DFT results

With r2SCAN+U, we obtain for NaCuAsO₄ [#14] an average QTAIM atomic volume of Na of 8.3 Å^3, an average QTAIM atomic volume of Cu of 9.9 Å^3, an average QTAIM atomic volume of As of 7.4 Å^3 and an average QTAIM atomic volume of O of 14.6 Å^3. Calculations on Sn(SCN)₂ [#2] with r2SCAN+rVV10 yield an average QTAIM atomic volume of Sn of 24.2 Å^3, an average QTAIM atomic volume of C of 10.8 Å^3, an average QTAIM atomic volume of N of 18.3 Å^3 and an average QTAIM atomic volume of S of 27.0 Å^3. Calculations on C₅H₇N₃O₂S [#14] with r2SCAN+rVV10 yield an average QTAIM atomic volume of C of 7.4 Å^3, an average QTAIM atomic volume of H of 4.7 Å^3, an average QTAIM atomic volume of O of 17.6 Å^3, an average QTAIM atomic volume of N of 13.1 Å^3 and an average QTAIM atomic volume of S of 28.8 Å^3. Calculations on SrMg₂Al₂ [#139] with r²SCAN yield an average QTAIM atomic volume of Sr of 21.6 Å^3, an average QTAIM atomic volume of Mg of 9.7 Å^3 and an average QTAIM atomic volume of Al of 43.9 Å^3. With r2SCAN+rVV10, we obtain for RbCuUTe₃ [#63] an average QTAIM atomic volume of Rb of 28.5 Å^3, an average QTAIM atomic volume of Cu of 16.4 Å^3, an average QTAIM atomic volume of U of 22.3 Å^3 and an average QTAIM atomic volume of Te of 43.4 Å^3. Calculations on Sc₆As₃P₂Se [#12] with r²SCAN yield an average QTAIM atomic volume of Sc of 10.9 Å^3, an average QTAIM atomic volume of As of 29.4 Å^3, an average QTAIM atomic volume of P of 28.3 Å^3 and an average QTAIM atomic volume of Se of 28.6 Å^3. With r²SCAN, we obtain for Pt2CoGe [Fmmm] an average QTAIM atomic volume of Pt of 17.2 Å^3, an average QTAIM atomic volume of Co of 10.4 Å^3 and an average QTAIM atomic volume of Ge of 11.6 Å^3. With r²SCAN, we obtain for Rb₆Be₈O₁₁ [#2] an average QTAIM atomic volume of Rb of 25.6 Å^3, an average QTAIM atomic volume of Be of 1.6 Å^3 and an average QTAIM atomic volume of O of 18.1 Å^3. With r2SCAN+U, we obtain for CaCo₃Pd₄O₁₂ [#204] an average QTAIM atomic volume of Ca of 11.6 Å^3, an average QTAIM atomic volume of Co of 9.3 Å^3, an average QTAIM atomic volume of Pd of 11.1 Å^3 and an average QTAIM atomic volume of O of 10.6 Å^3. With r²SCAN, we obtain for Tl₄UO₂(CO₃)₃ [#15] an average QTAIM atomic volume of Tl of 29.7 Å^3, an average QTAIM atomic volume of U of 14.2 Å^3, an average QTAIM atomic volume of C of 3.4 Å^3 and an average QTAIM atomic volume of O of 15.3 Å^3. Calculations on Sc₂SiSe [#63] with r²SCAN yield an average QTAIM atomic volume of Sc of 11.6 Å^3, an average QTAIM atomic volume of Si of 24.9 Å^3 and an average QTAIM atomic volume of Se of 28.7 Å^3. With r²SCAN, we obtain for Ca₅In₂Sn [#140] an average QTAIM atomic volume of Ca of 17.8 Å^3, an average QTAIM atomic volume of In of 50.6 Å^3 and an average QTAIM atomic volume of Sn of 69.4 Å^3. Calculations on ordered AuSn₀.₅Ge₀.₅ [#166] with r²SCAN yield an average QTAIM atomic volume of Au of 23.9 Å^3, an average QTAIM atomic volume of Sn of 20.3 Å^3 and an average QTAIM atomic volume of Ge of 16.3 Å^3. With r2SCAN+U+rVV10, we obtain for FeBAs₂O₆ [#15] an average QTAIM atomic volume of Fe of 8.5 Å^3, an average QTAIM atomic volume of B of 1.2 Å^3, an average QTAIM atomic volume of As of 15.7 Å^3 and an average QTAIM atomic volume of O of 14.3 Å^3. With r²SCAN, we obtain for Mn2Hf3S8 [C2/m] an average QTAIM atomic volume of Mn of 12.5 Å^3, an average QTAIM atomic volume of Hf of 12.2 Å^3 and an average QTAIM atomic volume of S of 27.2 Å^3. With r²SCAN, we obtain for Ca₂CuSn₆ [#38] an average QTAIM atomic volume of Ca of 15.2 Å^3, an average QTAIM atomic volume of Cu of 18.3 Å^3 and an average QTAIM atomic volume of Sn of 31.5 Å^3. Calculations on ZrRu4Al3 [P4/mmm] with r²SCAN yield an average QTAIM atomic volume of Zr of 11.7 Å^3, an average QTAIM atomic volume of Ru of 21.2 Å^3 and an average QTAIM atomic volume of Al of 5.9 Å^3. With r²SCAN, we obtain for Sc₂MgRh₅B₂ [#127] an average QTAIM atomic volume of Sc of 10.0 Å^3, an average QTAIM atomic volume of Mg of 5.1 Å^3, an average QTAIM atomic volume of Rh of 18.9 Å^3 and an average QTAIM atomic volume of B of 7.4 Å^3. Calculations on BaPdPtGa₂ [#119] with r²SCAN yield an average QTAIM atomic volume of Ba of 26.1 Å^3, an average QTAIM atomic volume of Pd of 21.3 Å^3, an average QTAIM atomic volume of Pt of 25.1 Å^3 and an average QTAIM atomic volume of Ga of 18.5 Å^3. With r²SCAN, we obtain for LaNiZnAl [R3m] an average QTAIM atomic volume of La of 24.8 Å^3, an average QTAIM atomic volume of Ni of 21.7 Å^3, an average QTAIM atomic volume of Zn of 20.4 Å^3 and an average QTAIM atomic volume of Al of 13.4 Å^3. With r²SCAN, we obtain for KCm₂F₈ [#12] an average QTAIM atomic volume of K of 19.3 Å^3, an average Bader volume of Cm of 15.2 Å^3 and an average QTAIM atomic volume of F of 14.3 Å^3. Calculations on SrCu3Si [P4/nmm] with r²SCAN yield an average QTAIM atomic volume of Sr of 17.8 Å^3, an average QTAIM atomic volume of Cu of 17.0 Å^3 and an average QTAIM atomic volume of Si of 18.9 Å^3. Calculations on Tl₂Sn₃Cl₈ [#12] with r2SCAN+rVV10 yield an average QTAIM atomic volume of Tl of 33.7 Å^3, an average QTAIM atomic volume of Sn of 22.1 Å^3 and an average QTAIM atomic volume of Cl of 32.9 Å^3. With r²SCAN, we obtain for MgHfPdAu [#216] an average QTAIM atomic volume of Mg of 5.6 Å^3, an average QTAIM atomic volume of Hf of 13.8 Å^3, an average QTAIM atomic volume of Pd of 23.9 Å^3 and an average QTAIM atomic volume of Au of 27.3 Å^3. Calculations on Mg3Zn2In [P4/mmm] with r²SCAN yield an average QTAIM atomic volume of Mg of 6.9 Å^3, an average QTAIM atomic volume of Zn of 29.6 Å^3 and an average QTAIM atomic volume of In of 35.3 Å^3. Calculations on Sr2ScPt4Ge3 [P-4m2] with r²SCAN yield an average QTAIM atomic volume of Sr of 17.8 Å^3, an average QTAIM atomic volume of Sc of 11.4 Å^3, an average QTAIM atomic volume of Pt of 25.6 Å^3 and an average QTAIM atomic volume of Ge of 17.6 Å^3. With r2SCAN+rVV10, we obtain for Ag₂ReCl₆ [#148] an average QTAIM atomic volume of Ag of 20.4 Å^3, an average QTAIM atomic volume of Re of 13.2 Å^3 and an average QTAIM atomic volume of Cl of 24.7 Å^3. With r²SCAN, we obtain for Ti₂Co₂Ag [#127] an average QTAIM atomic volume of Ti of 9.9 Å^3, an average QTAIM atomic volume of Co of 15.5 Å^3 and an average QTAIM atomic volume of Ag of 18.5 Å^3. Calculations on Tl₃CmBr₆ [#14] with r2SCAN+rVV10 yield an average QTAIM atomic volume of Tl of 32.0 Å^3, an average Bader volume of Cm of 20.0 Å^3 and an average QTAIM atomic volume of Br of 39.0 Å^3. Calculations on Hf₅VRu₄ [#123] with r²SCAN yield an average QTAIM atomic volume of Hf of 13.7 Å^3, an average QTAIM atomic volume of V of 17.7 Å^3 and an average QTAIM atomic volume of Ru of 21.4 Å^3. With r²SCAN, we obtain for ScCu₂Au₈ [#12] an average QTAIM atomic volume of Sc of 10.0 Å^3, an average QTAIM atomic volume of Cu of 11.4 Å^3 and an average QTAIM atomic volume of Au of 18.8 Å^3. Calculations on Y₃Fe₂ [#127] with r²SCAN yield an average QTAIM atomic volume of Y of 20.5 Å^3 and an average QTAIM atomic volume of Fe of 29.2 Å^3.